DFT results

When a (0001) slab of Li2ZnSi (P63/mmc) (8.1 Å film) is calculated with DFT-PBEsol, the electronic DOS in a window of about ±0.2 eV centered on the Fermi energy is 0.107 states/eV per atom.